Simulation summary

Co$_3$Hf$_2$Y (space group P4/mmm) was studied in r²SCAN (remark: metallic, and in good metals electrons carry most of the heat), where its bulk over shear modulus equals 1.70, its longitudinal sound speed equals 4.69 km/s, its transverse sound speed equals 2.69 km/s, its mean sound speed equals 2.99 km/s, its Debye temperature equals 347 K and its minimum lattice thermal conductivity equals 0.85 W/(m K).
Within r²SCAN, Mg$_{23}$Y$_6$Te (space group Fm$\bar{3}$m) (remark: metallic, and in good metals electrons carry most of the heat) is found to have a bulk over shear modulus of 1.94, a longitudinal sound speed of 5.24 km/s, a transverse sound speed of 2.89 km/s, a mean sound speed of 3.22 km/s, a Debye temperature of 330 K and a minimum lattice thermal conductivity of 0.73 W/(m K).
RuGa$_2$Sr$_6$O$_{12}$ (space group C2/m) was studied in r²SCAN, where its bulk over shear modulus equals 1.86, its longitudinal sound speed equals 6.17 km/s, its transverse sound speed equals 3.45 km/s, its mean sound speed equals 3.85 km/s, its Debye temperature equals 480 K and its minimum lattice thermal conductivity equals 1.3 W/(m K).
Within r²SCAN, Ga$_3$InBa (space group I4mm) (remark: metallic, and in good metals electrons carry most of the heat) is found to have a bulk over shear modulus of 1.87, a longitudinal sound speed of 3.65 km/s, a transverse sound speed of 2.04 km/s, a mean sound speed of 2.27 km/s, a Debye temperature of 233 K and a minimum lattice thermal conductivity of 0.51 W/(m K).
Within r²SCAN, Pd$_2$Sr$_3$Ge$_4$ (space group C2/m) (remark: metallic, and in good metals electrons carry most of the heat) is found to have a bulk over shear modulus of 1.97, a longitudinal sound speed of 4.25 km/s, a transverse sound speed of 2.34 km/s, a mean sound speed of 2.61 km/s, a Debye temperature of 267 K and a minimum lattice thermal conductivity of 0.59 W/(m K).
Within r²SCAN, MgCoSb (space group P4/nmm) (remark: metallic, and in good metals electrons carry most of the heat) is found to have a bulk over shear modulus of 1.81, a longitudinal sound speed of 4.70 km/s, a transverse sound speed of 2.65 km/s, a mean sound speed of 2.95 km/s, a Debye temperature of 334 K and a minimum lattice thermal conductivity of 0.81 W/(m K).
Within r²SCAN, Ca5Sn3H (space group I4/mcm) (remark: metallic, and in good metals electrons carry most of the heat) is found to have a bulk over shear modulus of 1.54, a longitudinal sound speed of 4.46 km/s, a transverse sound speed of 2.63 km/s, a mean sound speed of 2.92 km/s, a Debye temperature of 287 K and a minimum lattice thermal conductivity of 0.59 W/(m K).
Ca$_3$Be$_6$B$_5$O$_{16}$F (space group P6$_3$/m) was studied in r²SCAN, where its bulk over shear modulus equals 1.70, its longitudinal sound speed equals 9.41 km/s, its transverse sound speed equals 5.40 km/s, its mean sound speed equals 6.00 km/s, its Debye temperature equals 869 K and its minimum lattice thermal conductivity equals 2.7 W/(m K).
MgAg9In2 (space group P4/mmm) was studied in r²SCAN (remark: metallic, and in good metals electrons carry most of the heat), where its bulk over shear modulus equals 3.69, its longitudinal sound speed equals 3.64 km/s, its transverse sound speed equals 1.62 km/s, its mean sound speed equals 1.83 km/s, its Debye temperature equals 208 K and its minimum lattice thermal conductivity equals 0.56 W/(m K).
Within r²SCAN, RhKCs$_2$F$_6$ (space group Fm$\bar{3}$m) is found to have a bulk over shear modulus of 2.08, a longitudinal sound speed of 3.79 km/s, a transverse sound speed of 2.05 km/s, a mean sound speed of 2.29 km/s, a Debye temperature of 257 K and a minimum lattice thermal conductivity of 0.63 W/(m K).
Ti$_6$AgS$_{12}$ (space group C2/m) was studied in r²SCAN (remark: metallic, and in good metals electrons carry most of the heat), where its bulk over shear modulus equals 1.70, its longitudinal sound speed equals 4.56 km/s, its transverse sound speed equals 2.62 km/s, its mean sound speed equals 2.91 km/s, its Debye temperature equals 318 K and its minimum lattice thermal conductivity equals 0.73 W/(m K).
C6H4BrNO (space group P21/c) was studied in r²SCAN+rVV10, where its bulk over shear modulus equals 2.35, its longitudinal sound speed equals 3.11 km/s, its transverse sound speed equals 1.62 km/s, its mean sound speed equals 1.81 km/s, its Debye temperature equals 239 K and its minimum lattice thermal conductivity equals 0.69 W/(m K).
Within r²SCAN, SrSi$_6$N$_8$ (space group Imm2) is found to have a bulk over shear modulus of 1.48, a longitudinal sound speed of 9.41 km/s, a transverse sound speed of 5.61 km/s, a mean sound speed of 6.21 km/s, a Debye temperature of 814 K and a minimum lattice thermal conductivity of 2.2 W/(m K).
Within r²SCAN, AlZn$_2$SrGe (space group Imm2) (remark: metallic, and in good metals electrons carry most of the heat) is found to have a bulk over shear modulus of 1.27, a longitudinal sound speed of 4.98 km/s, a transverse sound speed of 3.08 km/s, a mean sound speed of 3.40 km/s, a Debye temperature of 372 K and a minimum lattice thermal conductivity of 0.84 W/(m K).
C$_8$H$_{11}$Cl$_2$CuN$_2$ (space group P$\bar{1}$) was studied in r²SCAN+rVV10, where its bulk over shear modulus equals 2.15, its longitudinal sound speed equals 3.94 km/s, its transverse sound speed equals 2.11 km/s, its mean sound speed equals 2.36 km/s, its Debye temperature equals 326 K and its minimum lattice thermal conductivity equals 0.98 W/(m K).
Within r²SCAN, InRuNiSc (space group Pmmm) (remark: metallic, and in good metals electrons carry most of the heat) is found to have a bulk over shear modulus of 2.07, a longitudinal sound speed of 5.41 km/s, a transverse sound speed of 2.93 km/s, a mean sound speed of 3.27 km/s, a Debye temperature of 389 K and a minimum lattice thermal conductivity of 1.0 W/(m K).
Within r²SCAN, La5Ir3Ga2 (space group I213) (remark: metallic, and in good metals electrons carry most of the heat) is found to have a bulk over shear modulus of 3.62, a longitudinal sound speed of 3.37 km/s, a transverse sound speed of 1.51 km/s, a mean sound speed of 1.71 km/s, a Debye temperature of 174 K and a minimum lattice thermal conductivity of 0.42 W/(m K).
Within r²SCAN, Fe$_2$Mn$_2$V$_2$GeSi (space group P$\bar{4}$m2) (remark: metallic, and in good metals electrons carry most of the heat) is found to have a bulk over shear modulus of 1.68, a longitudinal sound speed of 7.79 km/s, a transverse sound speed of 4.49 km/s, a mean sound speed of 4.99 km/s, a Debye temperature of 665 K and a minimum lattice thermal conductivity of 1.9 W/(m K).
Ni$_5$Sr$_6$O$_{15}$ (space group R32) was studied in r²SCAN+U, where its bulk over shear modulus equals 2.07, its longitudinal sound speed equals 5.93 km/s, its transverse sound speed equals 3.21 km/s, its mean sound speed equals 3.59 km/s, its Debye temperature equals 461 K and its minimum lattice thermal conductivity equals 1.3 W/(m K).
Al$_6$WTa (space group P4/mmm) was studied in r²SCAN (remark: metallic, and in good metals electrons carry most of the heat), where its bulk over shear modulus equals 1.53, its longitudinal sound speed equals 6.27 km/s, its transverse sound speed equals 3.70 km/s, its mean sound speed equals 4.10 km/s, its Debye temperature equals 492 K and its minimum lattice thermal conductivity equals 1.2 W/(m K).
Sn$_2$ZnPt$_9$ (space group P4/mmm) was studied in r²SCAN (remark: metallic, and in good metals electrons carry most of the heat), where its bulk over shear modulus equals 3.05, its longitudinal sound speed equals 4.24 km/s, its transverse sound speed equals 2.03 km/s, its mean sound speed equals 2.28 km/s, its Debye temperature equals 270 K and its minimum lattice thermal conductivity equals 0.73 W/(m K).
SrCd11 (space group I41/amd) was studied in r²SCAN (remark: metallic, and in good metals electrons carry most of the heat), where its bulk over shear modulus equals 2.10, its longitudinal sound speed equals 3.36 km/s, its transverse sound speed equals 1.81 km/s, its mean sound speed equals 2.02 km/s, its Debye temperature equals 212 K and its minimum lattice thermal conductivity equals 0.48 W/(m K).
Na4SnO4 (space group P-1) was studied in r²SCAN, where its bulk over shear modulus equals 2.02, its longitudinal sound speed equals 5.11 km/s, its transverse sound speed equals 2.79 km/s, its mean sound speed equals 3.11 km/s, its Debye temperature equals 377 K and its minimum lattice thermal conductivity equals 0.99 W/(m K).
Ga$_4$Au$_5$Cu (space group C2/m) was studied in r²SCAN (remark: metallic, and in good metals electrons carry most of the heat), where its bulk over shear modulus equals 4.43, its longitudinal sound speed equals 3.24 km/s, its transverse sound speed equals 1.35 km/s, its mean sound speed equals 1.53 km/s, its Debye temperature equals 175 K and its minimum lattice thermal conductivity equals 0.49 W/(m K).